DFT results

* Hf2ZrTiO8 in R3m, at 6 GPa: r2SCAN average volume per atom 10.2 A^3/atom
* Pb3ZrTi2O9 in Cmmm: LDA (remark: doubtful) directionally averaged hole effective mass (harmonic mean) 0.482 m_e
* lanthanum vanadium trioxide (LaVO3) in R-3c, on the lattice of LaNiO3: PBEsol+U magnetization M 0.40 μB/atom
* SnGe9 in Imm2: GFN1-xTB (tight binding) (remark: without LO-TO splitting) ω_max(Γ) 239 cm-1
* Ga6PAs2Sb3 in P3m1: PBEsol (remark: without LO-TO splitting) ω_max(Γ) 344 cm-1
* W2Se3Te in Pmm2: PET-OMat-S+D3(BJ) (machine-learned potential) average volume per atom 21.2 A^3/atom
* WC-type MoN in P-6m2: rSCAN DOS near E_F (about ±0.2 eV) 0.533 states/eV per atom, mean Fermi velocity ⟨v_F⟩ 6.452 10⁵ m/s
* InBiO4 in Cmcm: PBE (remark: doubtful) DOS near E_F (about ±0.4 eV) 0.114 states/eV per atom
* WSSe in P-3m1: PBE+D3(BJ) theoretical density 8.788 g/cm³, ⟨d_NN⟩ 2.452 Å, unit-cell edge length a 3.214 Å, lattice parameter c 12.46 Å, mean distance between the tungsten site and the 6 closest atoms 2.471 Å
* GeSi3C4 in P3m1: PBEsol K_0 214 GPa
* CrBi2SnO6 in R3: PBEsol theoretical density 8.693 g/cm³, ⟨d_NN⟩ 2.101 Å, unit-cell edge length a 5.728 Å, lattice parameter c 13.81 Å, mean distance between the chromium site and the 6 closest atoms 2.019 Å
* Ti2W2Co5Ni in P4/mmm: PBE heat of formation -0.07 eV per atom